DFT results

Calculations on BiTe (F4̄3m, cubic) with GFN1-xTB (tight binding) yield a relative energy vs. the P3̄m1 polymorph of 820.2 meV per atom. With GFN1-xTB (tight binding), we obtain for BiSe (P6₃mc, hexagonal) a relative energy vs. the P3̄m1 polymorph of 446.6 meV per atom. Calculations on ordered Si₀.₅Sn₀.₅ (Fm3̄m, cubic) with GFN1-xTB (tight binding) yield a relative energy vs. the P3̄m1 polymorph of -97.80 meV per atom. Calculations on La₂O₃ (P6/mmm, hexagonal) (starting from the P321 structure) with rSCAN (remark: doubtful: it includes the strain energy of another functional's geometry) yield a relative energy vs. the P3̄m1 polymorph of 262.9 meV per atom. With DFT (LDA), we obtain for ScSe (F4̄3m, cubic) (remark: doubtful: it includes the strain energy of another functional's geometry) a relative energy vs. the P3̄m1 polymorph of 269.2 meV per atom. With PET-OMat-S (machine-learned potential), we obtain for ordered Ta₀.₅Nb₀.₅C (P3m1, trigonal) a relative energy vs. the P3̄m1 polymorph of -3.62 meV per atom. Calculations on zinc-blende CuI with LDA (VWN) (remark: doubtful: it includes the strain energy of another functional's geometry) yield a relative energy vs. the P3̄m1 polymorph of 4.44 meV per atom. With AM05, we obtain for SbTe (Fm3̄m, cubic) (initially in the B1 phase) (remark: doubtful: it includes the strain energy of another functional's geometry) a relative energy vs. the P3̄m1 polymorph of 109.8 meV per atom. With r2SCAN+rVV10, we obtain for Cd2SeTe (P-4m2) (remark: doubtful: it includes the strain energy of another functional's geometry) a relative energy vs. the P3̄m1 polymorph of -95.73 meV per atom. With EAM (force field), we obtain for TiTa (R3̄m, rhombohedral) a relative energy vs. the P3̄m1 polymorph of 44.97 meV per atom. Calculations on zinc-blende Si₀.₅Ge₀.₅ with revPBE yield a relative energy vs. the P3̄m1 polymorph of -2.12 meV per atom. Calculations on Na₂NiO₂ (P2₁/m, monoclinic) with vdW-DF-cx yield a relative energy vs. the P3̄m1 polymorph of -272.9 meV per atom.